Computed values

Task: estimate the r2SCAN meta-GGA result for the lithium barium aluminum antimonide LiBaAlSb<sub>2</sub> in I-4m2.
Answer: average volume per atom 28.2 Å^3/atom

Q: What does HSE06 hybrid DFT give for Ba<sub>2</sub>PoO<sub>4</sub> in I4/mmm?
A: The net spin moment is 0.00 μB per atom.

Task: estimate the Boltzmann equation in PET-OMat, on a structure that the potential relaxed and DFT didn't result for the thulium gold sulfide TmAuS<sub>2</sub> in R-3m (temperature: 300).
Answer: average phonon thermal conductivity at 300 K from Boltzmann transport with an ML potential 5.09 W/m-K, maximum directional lattice thermal conductivity κ<sub>lat</sub> at T = 300 K (BTE with MLIP force constants) 6.70 W/m-K, lowest directional lattice thermal conductivity at 300 K from the Boltzmann transport equation with a machine-learning interatomic potential 4.28 W/m-K, lattice thermal conductivity anisotropy ratio κ<sub>max</sub>/κ<sub>min</sub> at 300 K (BTE, machine-learned potential) 1.57, average isotopically pure lattice thermal conductivity at 300 K (BTE, machine-learning potential) 5.10 W/m-K and average fractional linewidth Γ/ω at T = 300 K from the phonon BTE with an ML potential 1.8 %

Q: What does HSE06 hybrid DFT give for CaLuON in P4/mmm?
A: The calculated minimum direct band gap is 1.79 eV, the mass density is 7.46 g/cc and the decomposition energy (negative if stable) is 86 meV/atom.

Q: What does r2SCAN+rVV10 give for the lithium barium antimonide LiBaSb in P6<sub>3</sub>/mmc?
A: The ΔE<sub>f</sub> is -1.15 eV/atom.

Q: What does linear response in PBEsol give for the hafnium silicide Hf<sub>3</sub>Si<sub>2</sub> in P4/mbm?
A: The electron-phonon coupling strength is 0.38.

Task: estimate the r2SCAN+rVV10 result for cubic perovskite LiBaF<sub>3</sub>.
Answer: decomposition energy (negative if stable) -38 meV/atom

Task: estimate the r2SCAN meta-GGA result for the lithium vanadium technetium oxide LiV<sub>2</sub>TcO<sub>9</sub> in P4/n.
Answer: electronic part of the relative permittivity (ε<sub>el</sub>) 4.01, min. optical phonon freq. 51 1/cm, maximum phonon frequency ω<sub>max</sub> at Γ (with NAC) 1078 1/cm, highest principal index of refraction 2.11 and largest principal Born effective charge of V 8.00 e